First-principles data

r2SCAN meta-GGA gives amorphous Ta37Hf36Sc27 oxide (remark: a learned potential made the glass) a zero-frequency dielectric constant of 18.7.
r2SCAN meta-GGA gives amorphous In52Sn33Ga15 oxide (remark: a learned potential made the glass) a zero-frequency dielectric constant of 15.1.
r2SCAN meta-GGA predicts that amorphous Hf27Zr27La22Te24 oxide (remark: a learned potential made the glass) has a zero-frequency dielectric constant of 18.1.
r2SCAN meta-GGA gives amorphous In45Zn30Sn25 oxide (remark: a learned potential made the glass) a zero-frequency dielectric constant of 15.3.
r2SCAN meta-GGA predicts that amorphous SiZrAlOx (Si:Zr:Al = 53:24:23) (remark: a learned potential made the glass) has a zero-frequency dielectric constant of 7.41.
r2SCAN meta-GGA gives amorphous AlLaHfTiOx (Al:La:Hf:Ti = 42:36:11:11) (remark: a learned potential made the glass) a zero-frequency dielectric constant of 17.2.
r2SCAN meta-GGA predicts that amorphous (Ga0.5In0.5)2O3 (remark: a learned potential made the glass) has a zero-frequency dielectric constant of 14.0.
r2SCAN meta-GGA predicts that amorphous Sn-In-Ga-O (cation ratio Sn:In:Ga = 37:34:29) (remark: a learned potential made the glass) has a zero-frequency dielectric constant of 14.7.
r2SCAN meta-GGA gives amorphous SiBBaYOx (Si:B:Ba:Y = 72:13:9:6) (remark: a learned potential made the glass) a zero-frequency dielectric constant of 5.70.
r2SCAN meta-GGA gives amorphous TaSiSrOx (Ta:Si:Sr = 53:25:22) (remark: a learned potential made the glass) a zero-frequency dielectric constant of 12.7.
r2SCAN meta-GGA gives amorphous GaZnWOx (Ga:Zn:W = 53:33:14) (remark: a learned potential made the glass) a zero-frequency dielectric constant of 11.9.
r2SCAN meta-GGA gives amorphous InWZnOx (In:W:Zn = 68:17:15) (remark: a learned potential made the glass) a zero-frequency dielectric constant of 16.6.
r2SCAN meta-GGA gives amorphous titanium silicon oxide (Ti0.51Si0.49O2) (remark: a learned potential made the glass) a zero-frequency dielectric constant of 9.43.
r2SCAN meta-GGA gives amorphous NbLaOx (Nb:La = 71:29) (remark: a learned potential made the glass) a zero-frequency dielectric constant of 23.9.
r2SCAN meta-GGA predicts that amorphous Sn65In24Zn11 oxide (remark: a learned potential made the glass) has a zero-frequency dielectric constant of 14.6.
r2SCAN meta-GGA gives amorphous TiNbBiTeOx (Ti:Nb:Bi:Te = 40:11:8:41) (remark: a learned potential made the glass) a zero-frequency dielectric constant of 25.7.
r2SCAN meta-GGA gives amorphous Hf-O-N (N/(N+O) = 0.11) (remark: a learned potential made the glass) a zero-frequency dielectric constant of 20.2.
r2SCAN meta-GGA gives amorphous Si-Zr-Sr-O-N (cation ratio Si:Zr:Sr = 70:16:14, N/(N+O) = 0.61) (remark: a learned potential made the glass) a zero-frequency dielectric constant of 10.5.
r2SCAN meta-GGA predicts that amorphous LaHfYSiOx (La:Hf:Y:Si = 46:21:18:15) (remark: a learned potential made the glass) has a zero-frequency dielectric constant of 19.5.
r2SCAN meta-GGA gives amorphous Hf93Zr7 oxide (remark: a learned potential made the glass) a zero-frequency dielectric constant of 19.9.
r2SCAN meta-GGA gives amorphous Si68Ca32 oxynitride with 54% N (remark: a learned potential made the glass) a zero-frequency dielectric constant of 9.68.
r2SCAN meta-GGA predicts that amorphous Ti66Hf28La6 oxide (remark: a learned potential made the glass) has a zero-frequency dielectric constant of 24.4.
r2SCAN meta-GGA gives amorphous In63Sn23Si8W6 oxide (remark: a learned potential made the glass) a zero-frequency dielectric constant of 13.7.
r2SCAN meta-GGA gives amorphous ZnInSiGaOx (Zn:In:Si:Ga = 46:26:15:13) (remark: a learned potential made the glass) a zero-frequency dielectric constant of 12.6.